DFT results

DFT (r2SCAN) predicts that a Pb-on-Bi substitution (Pb_{Bi}) in BiGaPt5 [#123] (1 in every 4 substituted) has a substitution energy of -0.18 eV.
hybrid DFT (HSE06) predicts that Ge substituting for Si in Zr3SiN [Cmcm] (1 in 6) has a substitution energy of 0.03 eV.
optB88-vdW predicts that an I-on-Te substitution (I_{Te}) in rocksalt gallium(II) telluride [#225] (1 in every 16 substituted) (remark: doubtful: it includes the strain energy of another functional's geometry) has a substitution energy of -0.43 eV.
DFT-LDA gives Cr substituting for Mo in MoWS2Te2 [P-6m2] (1 in 4) (remark: doubtful: it includes the strain energy of another functional's geometry) a substitution energy of 0.58 eV.
SOGGA predicts that a Ba-on-La substitution (Ba_{La}) (20-fold site) in BCo4La [#191] (1 in every 6 substituted) (remark: doubtful: it includes the strain energy of another functional's geometry) has a substitution energy of 2.10 eV.
vdW-DF-cx gives an Au-on-Pd substitution (Au_{Pd}) in Ag2Ca3Pd [#123] (1 in every 4 substituted) (remark: doubtful: it includes the strain energy of another functional's geometry) a substitution energy of -0.20 eV.
rev-vdW-DF2 gives an Ag-on-Pb substitution (Ag_{Pb}) (5-fold site) in CdPb3S4 [#44] (1 in every 9 substituted) (remark: doubtful: it includes the strain energy of another functional's geometry) a substitution energy of 1.47 eV.
hybrid DFT (HSE06) predicts that a Zr-on-Ta substitution (Zr_{Ta}) in Al2Mo4TaW [#166] (1 in every 4 substituted) has a substitution energy of 0.81 eV.
DFT (r2SCAN) predicts that a Hf-on-Zr substitution (Hf_{Zr}) (site 2 of 2) in Lu4O12Zr3 [#2] (1 in every 6 substituted) (remark: doubtful) has a substitution energy of -0.15 eV.
MS-B86bl predicts that a Pb-on-In substitution (Pb_{In}) (next to 6 Au and 4 Cu) in Au3CuIn2 [#99] (1 in every 8 substituted) (remark: doubtful: it includes the strain energy of another functional's geometry) has a substitution energy of 0.78 eV.
r2SCAN+D3(BJ) predicts that As substituting for Se in BeSe [P-3m1] (1 in 18) has a substitution energy of 2.73 eV.
DFT-LDA predicts that a Pb-on-Sc substitution (Pb_{Sc}) (site 1 of 2) in AlN6Sc4Y [#47] (1 in every 8 substituted) (remark: doubtful: it includes the strain energy of another functional's geometry) has a substitution energy of 6.98 eV.
vdW-DF3-opt1 gives an Au-on-Ag substitution (Au_{Ag}) in AgCu2PS4 [#31] (1 in every 4 substituted) (remark: doubtful: it includes the strain energy of another functional's geometry) a substitution energy of 0.58 eV.
optB86b-vdW gives an I-on-S substitution (I_{S}) (site 5 of 10) in Mo2NbS10Ta2 [#1] (1 in every 20 substituted) (remark: doubtful: it includes the strain energy of another functional's geometry) a substitution energy of 0.37 eV.
TM predicts that a Ca-on-Sr substitution (Ca_{Sr}) in Bi2Mg2Sr [#2] (1 in every 5 substituted) (remark: doubtful: it includes the strain energy of another functional's geometry) has a substitution energy of 0.44 eV.
optPBE-vdW predicts that an O-on-P substitution (O_{P}) in PSbSnZn [#24] (1 in every 8 substituted) has a substitution energy of -0.98 eV.
hybrid DFT (HSE06) predicts that a Mo-on-Ti substitution (Mo_{Ti}) (6-fold site) in AlN2Ti3 MAX phase (1 in every 24 substituted) has a substitution energy of 3.23 eV.
r2SCAN+rVV10+SOC predicts that a Se-on-S substitution (Se_{S}) (site 2 of 3) in NbS3Te3W2 [#8] (1 in every 9 substituted) (remark: doubtful: it includes the strain energy of another functional's geometry) has a substitution energy of 0.53 eV.
r2SCAN+SOC predicts that a Rb-on-Ba substitution (Rb_{Ba}) (site 2 of 2) in 9R-barium ruthenate [#166] (1 in every 6 substituted) (remark: doubtful: it includes the strain energy of another functional's geometry) has a substitution energy of 3.20 eV.
vdW-DF2 gives a Sr-on-Ca substitution (Sr_{Ca}) in CaLaP2Pd5 [#123] (1 in every 4 substituted) (remark: doubtful: it includes the strain energy of another functional's geometry) a substitution energy of 0.51 eV.
PET-OMat-S (machine-learned potential) gives a P-on-As substitution (P_{As}) in As2Cu3K2Rb [#166] (1 in every 8 substituted) a substitution energy of -0.12 eV.
DFT (r2SCAN) predicts that Ag substituting for Pd in PdNiGa [P4/nmm] (1 in 8) has a substitution energy of 0.84 eV.
PET-OMAD-S (machine-learned potential) predicts that a Br-on-Te substitution (Br_{Te}) (site 1 of 2) in Cu2LaO2Te2Y [#99] (1 in every 8 substituted) has a substitution energy of -0.36 eV.
DFT (r2SCAN) gives Fe substituting for Zn (site 2 of 6) in MgZn6Se5Te2 [R3m] (1 in 18) a substitution energy of 1.27 eV.